| Formula | System | Theory | Lowest unoccupied energy level of the product slab with respect to vacuum, without any gaseous by-product [eV] |
|---|---|---|---|
| α-cristobalite SiO2(101) surface with 4.9 single silanol groups/nm² | reaction O-Pd(acac)* + H2 → O-PdH* + Hacac (co-reactant's ligand exchange; following O-H* + Pd(acac)2 → O-Pd(acac)* + Hacac; the grafted Pd is bonded to one O and one OH of the surface), lateral cell size 1.63 nm² | HSE06-D3(BJ)//r2SCAN+rVV10 | -2.47 |